First-principles data

crystal	symmetry	case	method	remark	result
β-silicon nitride	-	P_N, charge state +2, C3 symmetry	RPBE at r2SCAN's lattice	-	bond length r(P–N) in the defect centre 1.859 Å
MoPt	Pmma	-	DFT (PBEsol)	not checked against measurements	product of bulk resistivity and electron mean free path for current along a, with constant mean free path 7.90 ×10⁻¹⁶ Ω m²; b-axis ρ₀λ figure of merit in the constant-mean-free-path approximation 7.39 ×10⁻¹⁶ Ω m²; ρλ along the c axis at constant λ 15.7 ×10⁻¹⁶ Ω m²; direction-averaged ρ₀λ product (constant mean free path approximation) 9.21 ×10⁻¹⁶ Ω m²
Cl-passivated Si(111)	-	reaction GeH4(g) + Cl* → H* + GeH3Cl(g) (exchange with a surface group; the two bonds swap partners) at a surface Si atom, cell cross-section 1.15 nm² parallel to the surface	transition-state theory on HSE06-D3(BJ)//r2SCAN+rVV10	not checked against measurements	log10 of the reaction rate per free site in s⁻¹ from the gas at 1 Torr and 400 °C -12.6; log10 of the reaction rate per free site in s⁻¹ from the gas at 1 Torr and 600 °C -9.1; log10 of the reaction rate per free site in s⁻¹ from the gas at 1 Torr and 800 °C -6.8; log10 of the reaction rate per free site in s⁻¹ from the gas at 1 Torr and 1000 °C -5.3
heavily doped SiGe (F-43m) with 3.12% substitution of Ge by Bi ([Bi] = 7.3×10²⁰ cm⁻³)	-	ordered alloy, neutral dopants in a periodic supercell, undoped r2SCAN lattice parameters, without SOC	DFT (r2SCAN)	not checked against measurements	L-valley offset from the conduction band edge in the undoped material 0.421 eV; doping-induced change in the conduction valley offset E_L − E_c 0.031 eV
substrate-free ZrO2 film 6 cation layers thick, cut parallel to the (110) plane of the tetragonal P42/nmc crystal	-	indexed with a = 3.6 Å, b = 3.6 Å, c = 5.2 Å, 2 × (O → NH) per 26 Å² on each surface	r2SCAN+rVV10	not checked against measurements; it may have no barrier to the lower form; sensitive to the arrangement of H; only metastable; the k-mesh can miss a band edge	depth of the bulk conduction band minimum below the mean vacuum level of the two faces 1.61 eV
amorphous InGaZnO4	-	O atom (neighbours Zn at 1.98 Å (which has 5 O), In at 2.04 Å (5 O), In at 2.14 Å (5 O)), defect-free, quenched sample 1, 1 eV broadening, energy scale calibrated to ZnO's measured peak	LAK with a full core hole on r2SCAN geometries	not checked against measurements; a learned potential made the glass	O K-edge absorption cross section at the 1st of 2 peaks 0.61 Mb; absolute height of the 2nd of 2 peaks in the oxygen K-edge absorption spectrum 0.97 Mb
isolated slab of 6 cation layers cleaved from bulk brookite TiO2 parallel to (100)	-	reference cell for hkl: 9.2 × 5.4 × 5.1 Å, adsorbate loading per face: 1 NH3 per 28 Å²	one-shot HSE06 on r2SCAN+rVV10 orbitals and geometries	not checked against measurements; sensitive to the arrangement of H; one-shot gaps come out too wide in this compound; the k-mesh can miss a band edge	depth of the bulk conduction band minimum below the mean vacuum level of the two faces 2.58 eV
O3 adsorbed on GaN(0001) with OH on 3/4 of the top Ga atoms and H2O on the remaining 1/4	-	molecular adsorption, coverage 0.95 nm⁻²	r2SCAN+rVV10	not checked against measurements; the slab has an unscreened polarization field; the surface is metastable, as it has a lower form	E_ads (negative for stable adsorption) -0.32 eV
Mo((CH3)3CN) adsorbed on Mo(111)	-	-	optB88-vdW//rev-vdW-DF2	the same calculation in rev-vdW-DF2 missed its lab check	E_form using solid Mo and CH4, NH3 and H2 gases as references 1.28 eV
O at a subsurface interstitial site of Ir(111)	-	5.2 O/nm² adlayer (3 per cell), weakest-bound atom placed in its most stable position 2.15 to 4.3 Å beneath the surface, all others adsorbed	rev-vdW-DF2	-	wavenumber ν̃ of the lowest of three localised oxygen vibrations in a static lattice 623 cm^-1; median of the three oxygen vibration frequencies in the rigid-lattice approximation 626 cm^-1; wavenumber ν̃ of the highest of three localised oxygen vibrations in a static lattice 659 cm^-1
uncovered W(110) vs. NH2/NH-terminated amorphous Si3N4 (4.3 and 4.3 per nm² respectively)	-	initial uptake of tetrakis(dimethylamido)hafnium after the inhibitor trichloro(propyl)silane (100 Pa; a full layer wherever it stays), gas-phase precursor at a pressure of 10 Pa	transition-state theory on rev-vdW-DF2//r2SCAN+rVV10 (no better than guessing on published processes)	this method missed its lab check on sticking probabilities; first steps on ideal surfaces, not a film's selectivity; one patch of a glass that a learned potential made; the limits are for a further step that takes 1 s or no time; the slab has a lower form; this approach missed its lab check on selectivity; uptake on Si3N4 is rough; uptake on W(110) is rough	lower limit of log10 of the uptake-rate ratio W(110)/Si3N4 at 150 °C 30.9; lower limit of log10 of the uptake-rate ratio W(110)/Si3N4 at 250 °C 22.5; upper limit of log10 of the uptake rate on W(110) over that on Si3N4 at 150 °C 32.7; upper limit of log10 of the uptake rate on W(110) over that on Si3N4 at 250 °C 26.5
the aqueous reaction H3PO4 + Zn(OH)(OIn(OH)2(H2O))(H2O)2 → P(O)(OH)2(OIn(OH)2(H2O)) + Zn(OH)2(H2O)2	-	undissociated molecules at 1 mol/L in pure water, no explicit solvent	r2SCAN-D4/SMD//B3LYP-D4	checked against only a few measurements	Δ_rG(25 °C) 19.8 kJ mol⁻¹
gas-phase reaction AlH2(iBu) → AlH2 + iBu	-	-	a collision-limit estimate on ωB97M(2)//PBE0-D3(BJ)	not checked against measurements	upper limit of log10 k∞ (k∞ in s⁻¹) at 200 °C -17.6; upper limit of log10 k∞ (k∞ in s⁻¹) at 300 °C -11.2; upper limit of log10 k∞ (k∞ in s⁻¹) at 400 °C -6.7
electron-induced dipolar dissociation of gaseous GeCl(NH2)2 into GeCl(NH2)⁺ and NH2⁻	-	-	CCSD(T)//ωB97X-D3(BJ)	not checked against measurements	thermochemical reaction threshold ΔE(0 K) 10.25 eV
c-[C(CH2CH3)(SiCl3)CHCHCHCH] adsorbed on NiSi2(111) with Si termination	-	-	rev-vdW-DF2	-	nearest-neighbour C_ads–Si_surf distance 1.98 Å; largest C-C bond length inside the adsorbate 1.58 Å; r(C–Si) within the adsorbate 1.90 Å; r(Si–Cl) within the adsorbate 2.06 Å
the reaction cyclo[C(CH2CH3)CH2CH2CHCH]* → EtCpH* + H* on Al/Ir-terminated IrAl(110)	-	EtCpH: 1-ethylcyclopentadiene	optB88-vdW//rev-vdW-DF2	not checked against measurements	ΔE of reaction with adsorbates at infinite separation -0.53 eV
F at an interstitial site in a-In2O3	-	fluoride site at q = -1, F–In bond lengths 2.12 and 2.14 Å, Fermi level at the CBM, referenced to ½F2	hybrid DFT (HSE06)	a learned potential made the glass; not checked against measurements; one site in one model; includes a lasting rearrangement of the glass	formation energy in charge state -1 -2.54 eV
OH-functionalized amorphous SiO2 at 4.1 OH/nm²	-	etch step (*O)2SiF2 + FNO(g) → (*O)SiF3 + *ONO (FNO breaking the Si-O back bond; once the site has reacted with 1 HF), Si center, neighbors before reaction F (1.57 Å), F (1.58 Å), O (1.60 Å) and O (1.61 Å), scission of the 1.61 Å bond, 1.45 nm² cell	rev-vdW-DF2//r2SCAN+rVV10	not checked against measurements; one patch of a glass that a learned potential made; one site of one small amorphous model; the surface is metastable, as it has a lower form	E_ads of the reactant (negative if bound) -0.48 eV; reaction energy from separated reactants to product -0.41 eV; reaction energy from separated reactants to product at the most favorable site found -0.50 eV
amorphous In-Ga-Zn-O (In:Ga:Zn = 2:1:2)	-	O atom (bonded to 2 Ga and 1 Zn at 1.84 to 1.96 Å), non-defective cell, melt-quench realization 3	LAK on r2SCAN geometries	such values missed their lab check; a learned potential made the glass	¹⁷O QCC (C_Q) 4.15 MHz
amorphous HfO2 with 6.7 OH per nm²	-	Hf atom (bonded to 3 N and 5 C, and to O of the surface) of intact adsorbed HfCp(NMe2)3, coverage 0.84 per nm²	r2SCAN ΔSCF on r2SCAN+rVV10 geometries	its lab check passed, but had no case like this; one small patch, and a learned potential made the glass; its calibration, in a metal, may not carry over; at best metastable, as a reacted form is lower; a bond of the surface opens; less sure for a transition metal in a compound	Hf 4f7/2 binding energy (referenced to the vacuum level of the adsorbate-free surface, calibrated to one measured line) 20.61 eV
F2 adsorbed on the clean Cu(111) surface	-	coverage 1.14 per nm², reacted: split into 2 × F (on Cu), 1 F-F bond opened	vdW-DF2	the same calculation in r2SCAN+rVV10 missed its lab check	reactive adsorption energy relative to the gas-phase molecule (negative = exothermic) -5.97 eV
gas-phase reaction In(guan) → In + guan	-	guan: N,N'-diisopropyl-2-dimethylamidoguanidinato	PBE0-D3(BJ)	not checked against measurements; spin-orbit coupling is treated only roughly	bond dissociation enthalpy at 298 K 306.7 kJ mol⁻¹; entropy change of the reaction at 298 K and 1 bar 139 J/(mol K)
In-Zn-O in the amorphous phase (In:Zn at. ratio 2:1)	-	In atom (bonded to 5 O; to 6 O without the defect; 2.36 Å from the defect) at an O vacancy holding one H (charge -1; as H on metal; the missing O was bonded to 3 In; nearest metals In at 1.5 Å, In at 2.1 Å, In at 2.4 Å, Zn at 2.4 Å and In at 3.6 Å)	DFT (r2SCAN)	such values missed their lab check, which had only other elements; a learned potential made the glass; it may ionize in a larger cell; metals trap two of the electrons, and in HSE06 such forms are almost never as stable as charge +1; includes a lasting rearrangement of the glass	indium-115 quadrupolar coupling C_Q -373 MHz; quadrupole asymmetry parameter η 0.33
gaseous V(OH)⁻	-	quartet, anion of: hydroxovanadium	ωB97X-D3(BJ)	-	zero-point energy 0.309 eV
thermal-mode ALD of MoSi2, step 1 MoOCl4, step 2 Si2H6, on the Si-terminated tetragonal MoSi2(112) growth surface	-	doses: 10 Pa for 2 s then 100 Pa for 10 s, with 5 s purges	a mean-field microkinetic model on optB88-vdW//rev-vdW-DF2 (worse than guessing on published processes)	this model missed its lab check; some by-products' volatility is assumed; saturation is unsure, as dense layers rebuild the surface; no growth of MoSi2, with solid SiO2 favoured; that may be false, as this functional puts deposition too far uphill; not yet steady	net growth per cycle of molybdenum at a deposition temperature of 200 °C 0.00 atoms/nm²; net growth per cycle of silicon at a deposition temperature of 200 °C 0.095 atoms/nm²
gaseous TaF5(CO)⁻	-	doublet, anion of: carbonylpentafluorotantalum	ωB97X-D3(BJ)	-	Hirshfeld charge on Ta 0.65 e; lowest F Hirshfeld atomic charge -0.32 e; highest Hirshfeld charge on any F atom -0.27 e; CO ligand charge (Hirshfeld) -0.18 e; Hirshfeld spin density on Ta 0.37; lowest Hirshfeld spin population among the fluorine atoms 0.01
amorphous In-Ga oxide (In:Ga = 3:1)	-	In atom (bonded to 6 O; 2.96 Å from the defect) at interstitial H (charge +1; as a hydroxyl; nearest metals Ga at 2.3 Å, In at 2.6 Å, In at 2.8 Å, In at 3.0 Å and In at 3.0 Å)	DFT (r2SCAN)	such values missed their lab check, which had only other elements; a learned potential made the glass	indium-115 quadrupolar coupling C_Q 259 MHz; quadrupole asymmetry parameter η 0.48
a shorted capacitor of polar (Pca21) HfO2 (001) between Au(111) electrodes	-	8 cation planes thick, fcc Au strained to fit the film, abrupt single-domain model, polarization counted from cubic fluorite	PBEsol on r2SCAN+rVV10 geometries	the same calculation in r2SCAN+rVV10 missed its lab check; an electrode reconstructed; includes any change in the interface's bonding	change in electron Schottky barrier height on polarization reversal (P away from minus toward the electrode) 0.00 eV
amorphous In-Ga-Zn oxide (In:Ga:Zn = 4:2:3)	-	O atom (neighbours In at 2.09 Å (which has 5 O), In at 2.12 Å (5 O), In at 2.20 Å (6 O); H at 2.30 Å; 2.3 Å from the defect) at interstitial H (charge -1; as H on metal; nearest metals Zn at 1.6 Å, In at 1.9 Å, In at 2.4 Å, In at 3.1 Å and In at 3.2 Å)	DFT (r2SCAN)	such values missed their lab check; a learned potential made the glass; usually not the lowest form at this charge; includes a lasting rearrangement of the glass	¹⁷O QCC (C_Q) 5.27 MHz; quadrupole asymmetry parameter η 0.41
clean (0001) surface of ruthenium	-	reaction C4H9S* + H2 → BuSH + H* at a full inhibitor layer of butanethiol (bound by BuSH → C4H9S* + ½ H2; 5.7 per nm²), 1.57 nm² slab cell, gas phase at 10 Pa	transition-state theory on rev-vdW-DF2//r2SCAN+rVV10	r2SCAN+rVV10 missed its lab check on layers' densities and losses	Arrhenius desorption energy E_des of the gaseous product, T = 250 °C 0.83 eV; log10 of the first-order rate constant for desorption of the gaseous product in s⁻¹ at 250 °C 11.0
zinc-blende aluminum phosphide	F-43m	In_Al, 1 × 10²⁰ neutral defects per cubic centimeter	r2SCAN + T-matrix and Boltzmann transport	this method missed its lab check	phonon thermal conductivity at 300 K with mean free paths limited to 20 nm by boundary scattering 11.4 W/m·K; phonon thermal conductivity at 300 K with mean free paths limited to 100 nm by boundary scattering 22.4 W/m·K; phonon thermal conductivity at 300 K with mean free paths limited to 1000 nm by boundary scattering 34.2 W/m·K
an isolated pair of neutral In and Ir atoms	-	lowest electronic state found	scalar-relativistic r2SCAN	-	excitation energy from the lowest to the next electron configuration found at 0.4 Å 0.11 eV; excitation energy from the lowest to the next electron configuration found at 0.45 Å 0.29 eV; excitation energy from the lowest to the next electron configuration found at 0.5 Å 0.21 eV; excitation energy from the lowest to the next electron configuration found at 1.1 Å 0.81 eV; excitation energy from the lowest to the next electron configuration found at 1.5 Å 0.85 eV; excitation energy from the lowest to the next electron configuration found at 1.6 Å 0.41 eV